DFT results

Within transition-state theory on ωB97M-V//r2SCAN+rVV10, the reaction O-[C2H6ClSi]* + Hf(NMe2)4 → O-Hf(NMe2)3* + [C2H6ClSi]NMe2 (Hf(NMe2)4 = tetrakis(dimethylamido)hafnium) at a full inhibitor layer of dichlorodimethylsilane (bound by SiMe2Cl2 + H* → SiC2H6Cl* + HCl; 2.8 per nm²), less one molecule per cell, on a-SiO2 slab with 4.1 surface OH per nm² (1.45 nm² cell, gas at 10 Pa) (remark: not checked against measurements; from a constrained structure, not a true saddle; one patch of a glass that a learned potential made; the slab has a lower form; the true top may be higher; with estimated vibrations) is found to have a log10 of the net rate per site in s⁻¹ at 150 °C, ignoring competing reactions of -3.8, a log10 of the net rate per site in s⁻¹ at 250 °C, ignoring competing reactions of -4.1 and a log10 of the net rate per site in s⁻¹ at 350 °C, ignoring competing reactions of -4.3.
Within hybrid DFT (HSE06), a Cd dopant on an Al site in wurtzite aluminum nitride (No. 186) (net spin 2 μB at charge +1 and 1 μB at charge 0) is found to have an E(0/+) - E_VBM of 0.36 eV and an E_CBM - E(0/+) of 5.23 eV.